formula & system & method & result \\
\hline
cerium-doped HfO$_{2}$ in the polar Pca2_1 phase, Ce on 6.25% of cation sites & (001) film, ε$_{xx}$ = ε$_{yy}$ = +2%, single SQS cell (Hf$_{30}$Ce$_{2}$O$_{64}$) & r2SCAN+rVV10 & effective coordination of Ce atoms 6.7; average bond length l$_{av}$ of Ce 2.279 Å; effective coordination of Hf atoms 6.6; average bond length l$_{av}$ of Hf 2.145 Å; effective coordination of O atoms 3.3; average bond length l$_{av}$ of O 2.151 Å \\
tetragonal (P42/nmc) ZrO2 with Ce on 12.5% of the cation sites, with the dopants filling adjacent cation planes in turn, normal to the polar phase's c axis & stress-free, Zr28Ce4O64 cell & r2SCAN+rVV10 & effective coordination of Ce atoms 7.8; average bond length l$_{av}$ of Ce 2.305 Å; effective coordination of Zr atoms 6.6; average bond length l$_{av}$ of Zr 2.157 Å; effective coordination of O atoms 3.4; average bond length l$_{av}$ of O 2.175 Å \\
polar orthorhombic (Pca21) Hf0.5Zr0.5O2 with Ce on 12.5% of the cation sites & (001) film at -2% biaxial strain, one quasi-random Hf14Zr14Ce4O64 cell & r2SCAN+rVV10 & effective coordination of Ce atoms 6.8; average bond length l$_{av}$ of Ce 2.256 Å; effective coordination of Hf atoms 6.8; average bond length l$_{av}$ of Hf 2.122 Å; effective coordination of Zr atoms 6.8; average bond length l$_{av}$ of Zr 2.133 Å \\
cerium-doped ZrO$_{2}$ in the polar Pca2_1 phase, Ce on 6.25% of cation sites & (001) film, ε$_{xx}$ = ε$_{yy}$ = -3%, single SQS cell (Zr$_{30}$Ce$_{2}$O$_{64}$) & r2SCAN+rVV10 & effective coordination of Ce atoms 6.6; average bond length l$_{av}$ of Ce 2.240 Å; effective coordination of Zr atoms 6.8; average bond length l$_{av}$ of Zr 2.125 Å; effective coordination of O atoms 3.4; average bond length l$_{av}$ of O 2.128 Å \\
antipolar Pbca-Hf$_{0.5}$Zr$_{0.5}$O$_{2}$ with 6.25% of the host cations replaced by cerium & Hf$_{15}$Zr$_{15}$Ce$_{2}$O$_{64}$ SQS supercell, one configuration, matched to the polar phase's (001) plane at -2% biaxial strain, own lowest-energy orientation & r2SCAN+rVV10 & effective coordination of Ce atoms 6.8; average bond length l$_{av}$ of Ce 2.263 Å; effective coordination of Hf atoms 6.8; average bond length l$_{av}$ of Hf 2.138 Å; effective coordination of Zr atoms 6.8; average bond length l$_{av}$ of Zr 2.150 Å \\